Simulation summary

* wurtzite aluminium antimonide: TPSS C$_{33}$ 108.6 GPa, C$_{44}$ 23.68 GPa
* Ti2VCN2 (C2/m), -1% biaxial strain in the (100) plane: PW91 electronic DOS in a window of about ±0.4 eV centered on the Fermi energy 0.432 states/eV per atom
* chalcopyrite cadmium tin diarsenide: PBE+D3(BJ) mean atomic volume 28.6 Å3/atom
* LaAsAl$_2$O$_6$ (R32): r2SCAN meta-GGA ΔE$_f$ -2.76 eV/atom
* ZnSiN2 (P-6m2): LDA (VWN) electronic DOS in a window of about ±0.2 eV centered on the Fermi energy 0.270 states/eV per atom, mean Fermi velocity ⟨v$_F$⟩ 5.080 10⁵ m/s
* tungsten mononitride (P6$_3$mc): DFT (PBEsol) cell length a 2.889 Å, cell length c 6.416 Å, calculated density 14.17 g cm⁻³, mean nearest-neighbour distance 1.991 Å, distance from nitrogen to the closest atom in its first coordination shell 1.991 Å, distance from nitrogen to the furthest atom in its first coordination sphere 2.065 Å; vs expt.: WN (phase not stated): density = 15940 kg/m³, or 15.94 g/cm³
* tungsten trisulphide (P6/mmm): DFT (PBE) electronic DOS in a window of about ±0.4 eV centered on the Fermi energy 0.561 states/eV per atom
* Ga$_2$NAs (P$\bar{4}$m2), shear strain of +0.75% between the [001] and [110] directions: DFT (PBE) mean nearest-neighbour distance 2.164 Å, distance from gallium to the closest atom in its first coordination shell 2.088 Å, distance from gallium to the furthest atom in its first coordination sphere 2.091 Å